Calculated properties

At the r2SCAN level, Ca₃Cu₂Ga₃ (space group Cmcm, no. 63) shows a states at the Fermi level per eV per atom of its element (Ca 3d) of 0.48, a states at the Fermi level per eV per atom of its element (Cu 3d) of 0.12, a states at the Fermi level per eV per atom of its element (Ga 4s) of 0.034 and a states at the Fermi level per eV per atom of its element (Ga 4p) of 0.78.
According to r2SCAN, Pu₂Os₃Si (space group R3̄m, no. 166) has a states at the Fermi level per eV per atom of its element (Pu 6d) of 0.37, a states at the Fermi level per eV per atom of its element (Pu 5f) of 2.73, a states at the Fermi level per eV per atom of its element (Os 5d) of 0.77 and a states at the Fermi level per eV per atom of its element (Si 3p) of 0.15.
According to r2SCAN, Y₃Mg₃Ni₂ (space group C2/m, no. 12) has a states at the Fermi level per eV per atom of its element (Y 4d) of 1.27 and a states at the Fermi level per eV per atom of its element (Ni 3d) of 0.38.
According to r2SCAN, Y₆Fe₂Cu (space group Immm, no. 71) has a states at the Fermi level per eV per atom of its element (Y 4d) of 0.99, a states at the Fermi level per eV per atom of its element (Fe 3d) of 0.67 and a states at the Fermi level per eV per atom of its element (Cu 3d) of 0.16.
According to r2SCAN, W3Co20B6 (space group Fm-3m) has a states at the Fermi level per eV per atom of its element (W 5d) of 0.65, a states at the Fermi level per eV per atom of its element (Co 3d) of 0.93 and a states at the Fermi level per eV per atom of its element (B 2p) of 0.14.
At the r2SCAN level, Hf₂MoPd (space group P4/mmm, no. 123) shows a states at the Fermi level per eV per atom of its element (Hf 5d) of 0.47, a states at the Fermi level per eV per atom of its element (Mo 4d) of 1.00 and a states at the Fermi level per eV per atom of its element (Pd 4d) of 0.14.
At the r2SCAN level, Zn₂Ga₆Al (space group R3, no. 146) shows a states at the Fermi level per eV per atom of its element (Zn 3d) of 0.014, a states at the Fermi level per eV per atom of its element (Ga 4s) of 0.079, a states at the Fermi level per eV per atom of its element (Ga 4p) of 0.33 and a states at the Fermi level per eV per atom of its element (Al 3p) of 0.26.
At the r2SCAN level, Zr2Ni3Al9 (space group C2/c) shows a states at the Fermi level per eV per atom of its element (Zr 4d) of 1.05, a states at the Fermi level per eV per atom of its element (Ni 3d) of 0.36 and a states at the Fermi level per eV per atom of its element (Al 3p) of 0.17.
At the r2SCAN level, Sr₃Al₃Ge₂ (space group Cmcm, no. 63) shows a states at the Fermi level per eV per atom of its element (Sr 4d) of 0.41, a states at the Fermi level per eV per atom of its element (Al 3p) of 0.30, a states at the Fermi level per eV per atom of its element (Ge 4s) of 0.023 and a states at the Fermi level per eV per atom of its element (Ge 4p) of 0.11.
At the r2SCAN level, CoRh₃ (space group P6̄m2, no. 187) shows a states at the Fermi level per eV per atom of its element (Co 3d) of 0.75 and a states at the Fermi level per eV per atom of its element (Rh 4d) of 1.15.
According to r2SCAN, Mg₁₀ZnIn₆ (space group P3̄1m, no. 162) has a states at the Fermi level per eV per atom of its element (Zn 3d) of 0.005, a states at the Fermi level per eV per atom of its element (In 5s) of 0.091 and a states at the Fermi level per eV per atom of its element (In 5p) of 0.68.
At the r2SCAN level, Ba3Au2Al7 (space group R-3m) shows a states at the Fermi level per eV per atom of its element (Ba 5d) of 0.52, a states at the Fermi level per eV per atom of its element (Au 5d) of 0.094 and a states at the Fermi level per eV per atom of its element (Al 3p) of 0.42.
At the r2SCAN level, Hf₄Co₂Ga₅ (space group P2/m, no. 10) shows a states at the Fermi level per eV per atom of its element (Hf 5d) of 0.55, a states at the Fermi level per eV per atom of its element (Co 3d) of 0.39, a states at the Fermi level per eV per atom of its element (Ga 4s) of 0.029 and a states at the Fermi level per eV per atom of its element (Ga 4p) of 0.23.
According to r2SCAN, Y6SbS5 (space group C2/m) has a states at the Fermi level per eV per atom of its element (Y 4d) of 0.66, a states at the Fermi level per eV per atom of its element (Sb 5s) of 0.004, a states at the Fermi level per eV per atom of its element (Sb 5p) of 0.15 and a states at the Fermi level per eV per atom of its element (S 3p) of 0.064.
According to r2SCAN+rVV10, La₄SbPTe₂ (space group P2/m, no. 10) has a states at the Fermi level per eV per atom of its element (La 5d) of 0.71, a states at the Fermi level per eV per atom of its element (La 4f) of 0.11, a states at the Fermi level per eV per atom of its element (Sb 5s) of 0.002, a states at the Fermi level per eV per atom of its element (Sb 5p) of 0.087, a states at the Fermi level per eV per atom of its element (P 3p) of 0.054 and a states at the Fermi level per eV per atom of its element (Te 5s) of 0.002.
According to r2SCAN, RhZr3S6 (space group R-3) has a states at the Fermi level per eV per atom of its element (Rh 4d) of 0.78, a states at the Fermi level per eV per atom of its element (Zr 4d) of 0.51 and a states at the Fermi level per eV per atom of its element (S 3p) of 0.094.
According to r2SCAN, Y₂CoGa₄Ge₂ (space group I4/mmm, no. 139) has a states at the Fermi level per eV per atom of its element (Y 4d) of 0.35, a states at the Fermi level per eV per atom of its element (Co 3d) of 0.34, a states at the Fermi level per eV per atom of its element (Ga 4s) of 0.032, a states at the Fermi level per eV per atom of its element (Ga 4p) of 0.089, a states at the Fermi level per eV per atom of its element (Ge 4s) of 0.007 and a states at the Fermi level per eV per atom of its element (Ge 4p) of 0.19.
According to r2SCAN, Ag₄SF₂ (space group P2/m, no. 10) has a states at the Fermi level per eV per atom of its element (Ag 4d) of 0.083, a states at the Fermi level per eV per atom of its element (S 3p) of 0.69 and a states at the Fermi level per eV per atom of its element (F 2p) of 0.041.
According to r2SCAN, MgRh₄Sn₃ (space group I4/mmm, no. 139) has a states at the Fermi level per eV per atom of its element (Rh 4d) of 0.55, a states at the Fermi level per eV per atom of its element (Sn 5s) of 0.091 and a states at the Fermi level per eV per atom of its element (Sn 5p) of 0.27.
According to r2SCAN, Pd₄PtBi (space group C2/m, no. 12) has a states at the Fermi level per eV per atom of its element (Pd 4d) of 0.43, a states at the Fermi level per eV per atom of its element (Pt 5d) of 0.73, a states at the Fermi level per eV per atom of its element (Bi 6s) of 0.052 and a states at the Fermi level per eV per atom of its element (Bi 6p) of 0.31.
At the r2SCAN level, V₂Cr₄Al₃C₃ (space group C2/c, no. 15) shows a states at the Fermi level per eV per atom of its element (V 3d) of 1.34, a states at the Fermi level per eV per atom of its element (Cr 3d) of 0.96, a states at the Fermi level per eV per atom of its element (Al 3p) of 0.094 and a states at the Fermi level per eV per atom of its element (C 2p) of 0.059.
According to r2SCAN, Sr3Pt7Cu2 (space group R-3m) has a states at the Fermi level per eV per atom of its element (Sr 4d) of 0.16, a states at the Fermi level per eV per atom of its element (Pt 5d) of 0.54 and a states at the Fermi level per eV per atom of its element (Cu 3d) of 0.19.
At the r2SCAN level, LaOs2B2 (space group Fddd) shows a states at the Fermi level per eV per atom of its element (La 5d) of 0.19, a states at the Fermi level per eV per atom of its element (La 4f) of 0.056, a states at the Fermi level per eV per atom of its element (Os 5d) of 0.47 and a states at the Fermi level per eV per atom of its element (B 2p) of 0.11.
At the r2SCAN level, Mg₅Ag₂In₄ (space group Pbam, no. 55) shows a states at the Fermi level per eV per atom of its element (Ag 4d) of 0.036, a states at the Fermi level per eV per atom of its element (In 5s) of 0.10 and a states at the Fermi level per eV per atom of its element (In 5p) of 0.48.
According to r2SCAN, PbV₄Se₈ (space group C2/m, no. 12) has a states at the Fermi level per eV per atom of its element (Pb 6s) of 0.014, a states at the Fermi level per eV per atom of its element (Pb 6p) of 0.084, a states at the Fermi level per eV per atom of its element (V 3d) of 0.91 and a states at the Fermi level per eV per atom of its element (Se 4p) of 0.12.
According to r2SCAN, ZnAl₄ (space group I4/m, no. 87) has a states at the Fermi level per eV per atom of its element (Zn 3d) of 0.018 and a states at the Fermi level per eV per atom of its element (Al 3p) of 0.26.
According to r2SCAN, Ca₂CuAu₄Ga₃ (space group P4̄m2, no. 115) has a states at the Fermi level per eV per atom of its element (Ca 3d) of 0.38, a states at the Fermi level per eV per atom of its element (Cu 3d) of 0.10, a states at the Fermi level per eV per atom of its element (Au 5d) of 0.10, a states at the Fermi level per eV per atom of its element (Ga 4s) of 0.069 and a states at the Fermi level per eV per atom of its element (Ga 4p) of 0.64.
According to r2SCAN, HfZrCoIr (space group F4̄3m, no. 216) has a states at the Fermi level per eV per atom of its element (Hf 5d) of 0.53, a states at the Fermi level per eV per atom of its element (Zr 4d) of 0.63, a states at the Fermi level per eV per atom of its element (Co 3d) of 0.16 and a states at the Fermi level per eV per atom of its element (Ir 5d) of 0.23.
At the r2SCAN level, YFeGa (space group C2/m) shows a states at the Fermi level per eV per atom of its element (Y 4d) of 0.60, a states at the Fermi level per eV per atom of its element (Fe 3d) of 0.62, a states at the Fermi level per eV per atom of its element (Ga 4s) of 0.023 and a states at the Fermi level per eV per atom of its element (Ga 4p) of 0.34.
According to r2SCAN, Pd₃Au₂Ga (space group Cmmm, no. 65) has a states at the Fermi level per eV per atom of its element (Pd 4d) of 0.19, a states at the Fermi level per eV per atom of its element (Au 5d) of 0.087, a states at the Fermi level per eV per atom of its element (Ga 4s) of 0.049 and a states at the Fermi level per eV per atom of its element (Ga 4p) of 0.32.
According to r2SCAN, SrPd₄SbP₂ (space group P4/mmm, no. 123) has a states at the Fermi level per eV per atom of its element (Sr 4d) of 0.31, a states at the Fermi level per eV per atom of its element (Pd 4d) of 0.37, a states at the Fermi level per eV per atom of its element (Sb 5s) of 0.048, a states at the Fermi level per eV per atom of its element (Sb 5p) of 0.72 and a states at the Fermi level per eV per atom of its element (P 3p) of 0.33.
At the r2SCAN level, Ba₄SrPa₃O₁₂ (space group Im3̄m, no. 229) shows a states at the Fermi level per eV per atom of its element (Ba 5d) of 0.14, a states at the Fermi level per eV per atom of its element (Sr 4d) of 0.003, a states at the Fermi level per eV per atom of its element (Pa 6d) of 0.004, a states at the Fermi level per eV per atom of its element (Pa 5f) of 4.17 and a states at the Fermi level per eV per atom of its element (O 2p) of 0.003.